a-InGaZnO (In:Ga:Zn = 1:2:1), Ga atom (bonded to 4 O; 3.72 Å from the defect) at an O vacancy holding one H (charge +1; as H on metal; the missing O was bonded to 1 In, 1 Ga and 1 Zn; nearest metals Ga at 1.8 Å, Zn at 2.3 Å, In at 2.6 Å, Ga at 3.2 Å and Zn at 3.3 Å) / r2SCAN (remark: not checked against measurements; a learned potential made the glass; without the cell's charged background, about 0.2 eV higher per unit of positive charge; with the core hole its sign may differ) / Ga 1s binding energy shift without final-state effects, relative to the Ga average in the defect-free film: 0.12 eV / initial-state contribution to the Ga 1s binding energy shift, referenced to the same atom with no defect present: 0.13 eV
the aqueous cleavage of the Ga-O bond of [Ga(OH)3-OSi(OH)3]⁻ (a cluster model of a silicate of Ga) by H3PO4, 3 further explicit waters, etchant at 1 mol/L, a path on which the metal first binds the new group / B3LYP-D4/C-PCM (remark: this method missed its lab check; the metal has fewer neighbors than in many solids, so may react far more easily than its film; the metal may hold too few waters; ωB97M-V's barriers on metals are below measured ones; forms with a further bridge, which can be much lower, were left out) / ΔG(lower → upper point) at T = 25 °C using the barrier-determining pair from ωB97M-V: 37.2 kJ/mol
gaseous GaCl3(CO), name: carbonyltrichlorogallium / binary-encounter-Bethe (BEB) theory on G0W0 levels//ωB97X-D3(BJ) (remark: not checked against measurements) / electron impact energy at maximum σ_ion: 76 eV
the aqueous cleavage of the Si-N bond of Si(OSi(OH)3)(OH)2-NHSiH3 (a cluster model of nitride with silica on it) by H3PO4 with H3O⁺, 3 further explicit waters, etchant at 1 mol/L, its parts already together, associative path / ωB97M-V/SMD//B3LYP-D4 (remark: this method missed its lab check) / electronic energy of the pre-reaction complex with respect to the separated reactants: -69.6 kJ/mol / Eel(TS1, Si-O formation) − Eel(separated reactants): -74.8 kJ/mol / ΔEel(separated reactants → intermediate adduct): -105.1 kJ/mol / second-step (Si–N bond scission) transition-state electronic energy relative to the reactants at infinite separation: -75.2 kJ/mol / electronic energy of the exit-channel complex relative to the separated-reactant asymptote: -135.7 kJ/mol